## tetragonal Si2 W1(211) (space group I4/mmm), outer planes as cut: Si/W/Si/Si at depths of 0.0/0.5/1.0/1.4 Å, axes: 3.2 × 3.2 × 7.9 Å
r2SCAN+rVV10//rev-vdW-DF2 results
remark: not checked against measurements
surface energy γ: 2.8 J/m2

## tetragonal Al2 Cu1(111) (space group I4/mcm), outer planes as cut: Al/Cu2/Al/Al2 at depths of 0.0/0.2/0.4/1.0 Å, axes: 6.0 × 6.0 × 4.9 Å
RPBE//rev-vdW-DF2 results
remark: not checked against measurements
surface energy γ (at mid-range chemical potentials): 1.1 J/m2

## a free-standing (100) film of 6 cation layers cut from monoclinic (P21/c) ZrO2, with 1 × (O replaced by 2 Cl) on each face per 28 Å² cell
r2SCAN+rVV10 results
remark: not checked against measurements
surface energy γ (mean of both faces, relative to the crystal and free HCl and H2O at 0 K): 1.0 J/m2
E − E$_{ref}$ (ref.: bulk monoclinic P21/c with isolated HCl and H$_{2}$O at 0 K): 290.2 meV per cation
reaction energy relative to the bare film per O replaced by 2 Cl, consuming HCl and releasing H$_{2}$O (negative if favorable): -1.631 eV
absolute difference in E$_{vac}$ between the top and bottom surfaces: 0.00 eV
ionization potential change ΔI compared with the bare slab (bulk valence band top to vacuum level, both faces averaged): 1.13 eV

## tetragonal Al3 Zr1(110) (space group I4/mmm), outer planes as cut: Al2Zr2/Al4/Al2Zr2/Al4 at depths of 0.0/1.4/2.8/4.3 Å, axes: 4.0 × 4.0 × 17.3 Å
optB88-vdW//rev-vdW-DF2 results
remark: not checked against measurements
surface energy γ (at mid-range chemical potentials): 2.0 J/m2

## unsupported 2-cation-layer slab model of the brookite TiO$_{2}$ (210) surface, clean slab, indexed to a 9.2 × 5.4 × 5.1 Å bulk cell
LDA on r2SCAN+rVV10 geometries results
remark: not checked against measurements
surface energy γ (mean of both faces): 0.9 J/m2
absolute difference in E$_{vac}$ between the top and bottom surfaces: 0.00 eV

## unsupported (100) nanosheet comprising 6 cationic layers of m-HfO$_{2}$ (P21/c), under -3% biaxial strain, clean surfaces
r2SCAN on r2SCAN+rVV10 geometries results
remark: not checked against measurements
surface energy γ (mean of both faces, relative to the equally strained crystal): 2.1 J/m2
energy with respect to strain-free monoclinic bulk (P21/c): 641.8 meV per cation
bulk energy difference ΔE (equally strained parent crystal minus unstrained monoclinic P21/c): 94.8 meV per cation
absolute difference in E$_{vac}$ between the top and bottom surfaces: 0.00 eV

## orthorhombic Rh2 Si1(001) (space group Pnma), outer planes as cut: Rh/Rh/Si/Rh at depths of 0.0/1.0/1.3/2.0 Å, axes: 5.5 × 3.9 × 7.4 Å
rev-vdW-DF2 results
remark: not checked against measurements
surface energy γ (at mid-range chemical potentials): 2.9 J/m2
surface energy γ (Si-poor limit): 2.7 J/m2
surface energy γ (Si-rich limit): 3.0 J/m2

## a free-standing (-111) film of 5 cation layers cut from monoclinic (P21/c) Hf0.5Zr0.5O2, Hf and Zr in alternate planes, with 4 × (O replaced by 2 F) on each face per 44 Å² cell
r2SCAN+rVV10 results
remark: not checked against measurements
surface energy γ (mean of both faces, relative to the crystal and free HF and H2O at 0 K): -1.1 J/m2
E − E$_{ref}$ (ref.: bulk monoclinic P21/c with isolated HF and H$_{2}$O at 0 K): -292.1 meV per cation
reaction energy relative to the bare film per O replaced by 2 F, consuming HF and releasing H$_{2}$O (negative if favorable): -1.710 eV
absolute difference in E$_{vac}$ between the top and bottom surfaces: 0.05 eV
ionization potential change ΔI compared with the bare slab (bulk valence band top to vacuum level, both faces averaged): 2.68 eV